First-principles data

InSbTe₃ in No. 160; HSE06; calculated lowest direct bandgap: 0.87 eV; calculated SOC-corrected band gap: 0.14 eV; calculated minimum direct band gap with spin-orbit coupling: 0.67 eV
ordered Sr₀.₇₅Ca₀.₂₅Se in No. 65; GW (G0W0 from r²SCAN); calculated lowest direct bandgap: 3.99 eV; quasiparticle weight at the valence band maximum: 0.79; Z factor at the conduction band edge: 0.82; calculated SOC-corrected band gap: 3.83 eV; calculated minimum direct band gap with spin-orbit coupling: 3.86 eV